According to revPBE, OII-hafnia (at a pressure of 4.5 GPa) has a calculated electronic band gap of 3.4 eV. When HfO2 (phase not stated) at ambient pressure is measured, the band gap is 5.68 eV (approximate value).
According to HSEsol, AlScLa2O6 [P4/mmm] has a calculated electronic band gap of 4.3 eV.